We ran r²SCAN on Mg$_{2}$ZnAsN (P4/mmm) and found that its V/N is 14.5 Å^3/atom.

We ran r²SCAN on SrYO(BO$_{3}$) (Pnma) and found that its mean Bader basin volume V$_{Bader}$ of Sr is 16.8 Å^3, its mean Bader basin volume V$_{Bader}$ of Y is 12.6 Å^3, its mean Bader basin volume V$_{Bader}$ of B is 1.7 Å^3 and its mean Bader basin volume V$_{Bader}$ of O is 16.2 Å^3.

When BaSrMg2 (P4/mmm) is calculated with r²SCAN, the volume-normalised absorption cross-section of a small spherical particle in water over 400–700 nm is 30 μm²/μm³ and the volume-normalised absorption cross-section of a small spherical particle in water over 700–1350 nm is 11 μm²/μm³.

We ran r²SCAN on Ba$_{2}$Au$_{3}$In$_{4}$Sn (P-4m2) and found that its imaginary part of the interband dielectric function at 0.5 eV is 79, its imaginary part of the interband dielectric function at 0.75 eV is 47, its imaginary part of the interband dielectric function at 1 eV is 32, its imaginary part of the interband dielectric function at 1.25 eV is 23, its imaginary part of the interband dielectric function at 1.5 eV is 26 and its imaginary part of the interband dielectric function at 2 eV is 15.